Simulation summary

Crystal, Space group, Functional, ΔHf [eV atom⁻¹]
TlHg₂CsSe₄, I222, PBEsol+D3(BJ), -0.39